Calculations on SrCu₂GeSi in I4mm, no. 107 (with the lattice vectors of SrAg₂GeSi) with GGA-PBEsol yield an electrical resistivity at 300 K of 18.1 uOhm cm.

With DFT-LDA, we obtain for stannite Cu₂CdGeTe₄ a calculated band gap of 0.00 eV.

Calculations on La₂CoRh₂Ni in C2/m, no. 12 (uniaxial [010] strain of +1.6%) with r²SCAN+SOC yield a DOS near E_F (about ±0.2 eV) of 0.718 states/eV per atom.

With PET-OMat-S+D3(BJ) (machine-learned potential), we obtain for Zr3SnO8 in P-43m an atomic volume of 11.3 Å³ per atom.